NiMn$_2$SnO$_6$ (nickel manganese tin oxide) (space group No. 1)
functional: r2SCAN+U
average QTAIM atomic volume of Ni: 9.2 Å³
average QTAIM atomic volume of Mn: 8.0 Å³
average QTAIM atomic volume of Sn: 10.2 Å³
average QTAIM atomic volume of O: 12.0 Å³

Y-Sc-Ga compound YSc$_2$Ga$_9$ (space group No. 123)
functional: r²SCAN
average QTAIM atomic volume of Y: 14.9 Å³
average QTAIM atomic volume of Sc: 11.3 Å³
average QTAIM atomic volume of Ga: 19.4 Å³

CuV$_2$Se$_4$ (copper vanadium selenide) (space group No. 227)
functional: r²SCAN
average QTAIM atomic volume of Cu: 14.6 Å³
average QTAIM atomic volume of V: 10.5 Å³
average QTAIM atomic volume of Se: 26.3 Å³

Ca-Au-Ga compound CaAu$_3$Ga$_4$ (space group No. 123)
functional: r²SCAN
average QTAIM atomic volume of Ca: 14.7 Å³
average QTAIM atomic volume of Au: 26.7 Å³
average QTAIM atomic volume of Ga: 16.1 Å³